Computed values

ThS3 in bilayer form by r2SCAN+rVV10 (remark: this method failed a lab check: work of separation) -> work of separation 0.279 J/m2
P-3m1 NiTe2(0001)/Fm-3m MgS(100) stack by r2SCAN+rVV10 (remark: this method failed a lab check: work of separation) -> work of separation 0.319 J/m2
Fm-3m SrF2(110)/R-3 CaSnO3(10-14) stack by r2SCAN+rVV10 -> work of separation 1.25 J/m2, minimum atom–atom distance between film and substrate 2.13 Å, interface dipole -1.53 eV
Fm-3m Al(111)/P6/mmm YGa2(11-20) stack, fit 2 by r2SCAN+rVV10 -> work of separation 1.97 J/m2, minimum atom–atom distance between film and substrate 2.64 Å, CPD -0.290 eV
P-3m1 CaO2H2(0001) on P21/c Ba2TiO4(010) by r2SCAN+rVV10 -> work of separation 0.634 J/m2, minimum atom–atom distance between film and substrate 1.69 Å, interface dipole -0.382 eV
Ta(110) on ZrO2(−111) (baddeleyite structure) by r2SCAN+rVV10 (remark: this method failed a lab check: a work of adhesion's change between two substrates) -> work of separation 2.12 J/m2, work of adhesion Wad (at most 2γ_metal) 2.12 J/m2, contact angle θ 105 °
P63/mmc Mg(0001)/Fm-3m YP(100) stack by r2SCAN+rVV10 -> work of separation 0.949 J/m2, minimum atom–atom distance between film and substrate 2.56 Å, CPD -0.140 eV
Fm-3m Cu(100) on Fm-3m Co(100), fit 2 by r2SCAN+rVV10 -> work of separation 4.41 J/m2, minimum atom–atom distance between film and substrate 2.53 Å, CPD 0.157 eV
Fm-3m Au(111) on P-3m1 MgI2(0001), fit 2 by r2SCAN+rVV10 (remark: this method failed a lab check: work of separation) -> work of separation 0.381 J/m2
P-3m1 TiSe2(0001)/F-43m ZnTe(100) stack, fit 2 by r2SCAN+rVV10 (remark: this method failed a lab check: work of separation) -> work of separation 0.314 J/m2
P42/mnm MgF2(100)/Pbcn MgTe2O5(010) stack, fit 2 by r2SCAN+rVV10 -> work of separation 0.497 J/m2, minimum atom–atom distance between film and substrate 1.99 Å, interface dipole 1.19 eV
Fm-3m Ag(110)/Pm-3m YbHg(110) stack, fit 2 by r2SCAN+rVV10 -> work of separation 2.01 J/m2, minimum atom–atom distance between film and substrate 2.83 Å, CPD 0.738 eV
Pm-3m KMgF3(100)/I41/a SrWO4(001) stack by r2SCAN+rVV10 -> work of separation 0.953 J/m2, minimum atom–atom distance between film and substrate 2.16 Å, interface dipole 0.623 eV
Im-3m V(110)/P-6m2 WC(10-10) stack by r2SCAN+rVV10 -> work of separation 7.07 J/m2, minimum atom–atom distance between film and substrate 1.87 Å, CPD -0.473 eV
Fm-3m RbF(100)/P21/m Bi2In4S9(101) stack, fit 2 by r2SCAN+rVV10 -> work of separation 0.317 J/m2, minimum atom–atom distance between film and substrate 2.47 Å, interface dipole -0.840 eV
Im-3m W(110)/C2/m Ga2O3(100) stack by r2SCAN+rVV10 (remark: this method failed a lab check: work of separation) -> work of separation 1.49 J/m2
Pm-3m SrTiO3(110)/Pnma LaGaO3(100) stack by r2SCAN+rVV10 -> work of separation 3.07 J/m2, minimum atom–atom distance between film and substrate 1.95 Å, interface dipole -0.0497 eV
C2/m Al2O3(100)/R-3m LiCoO2(10-14) stack by r2SCAN+rVV10 -> work of separation 2.33 J/m2, minimum atom–atom distance between film and substrate 1.90 Å, interface dipole 0.557 eV
Pm-3m KZnF3(110) on R3c BiFeO3(11-20) by r2SCAN+rVV10 -> work of separation 1.83 J/m2, minimum atom–atom distance between film and substrate 1.96 Å, interface dipole 0.236 eV
Im-3m Li(110) on P63/mmc V2AlC(0001) by r2SCAN+rVV10 -> work of separation 2.12 J/m2, minimum atom–atom distance between film and substrate 2.66 Å, CPD -1.67 eV
I41/a AgTcO4(001) on Fm-3m HfO2(110) by r2SCAN+rVV10 -> work of separation 0.806 J/m2, minimum atom–atom distance between film and substrate 2.18 Å, interface dipole 0.814 eV
Pm-3m KZnF3(100)/C2/c Li3TaO4(001) stack by r2SCAN+rVV10 -> work of separation 1.94 J/m2, minimum atom–atom distance between film and substrate 1.94 Å, interface dipole -0.0995 eV
Fm-3m PbS(100) on P63mc CdS(10-10), fit 3 by r2SCAN+rVV10 -> work of separation 0.468 J/m2, minimum atom–atom distance between film and substrate 2.65 Å, interface dipole -0.917 eV
F-43m TiCoSb(110) on Fm-3m Cs2PtCl6(110) by r2SCAN+rVV10 -> work of separation 1.29 J/m2, minimum atom–atom distance between film and substrate 2.29 Å, interface dipole -0.919 eV